Calculated properties

Calculations on an O atom (bonded to 2 In, 1 Ga and 1 Zn; 3.46 Å from the defect) at an O vacancy holding one H (charge +1; as H on metal; the missing O was bonded to 2 In, 1 Ga and 1 Zn; nearest metals Ga at 2.0 Å, In at 2.3 Å, Zn at 2.3 Å, In at 2.4 Å and Zn at 3.3 Å) in amorphous InGaZnO4 with r2SCAN (remark: not checked against measurements; a learned potential made the glass; without the cell's charged background, about 0.2 eV higher per unit of positive charge; with the core hole its sign may differ) yield an initial-state ΔBE(O 1s) vs. the O mean in the defect-free film of 0.76 eV and a change in the atom's initial-state O 1s binding energy on introducing the defect of 0.14 eV.